Simulation summary

Formula & Space group & Case & Functional & Remark & Result \\
\hline
ScBi2Se3SCl & Cm & - & rMS-RPBEl & doubtful: it includes the strain energy of another functional's geometry & ΔE$_{mix}$ vs. C2/m ScBi$_2$S$_4$Cl and C2/m ScBi$_2$Se$_4$Cl -2.743 meV per atom \\
AuNbHf & P4/nmm & (100) surface plane, 3.4 Å film & r²SCAN & - & vacuum work function 3.79 eV \\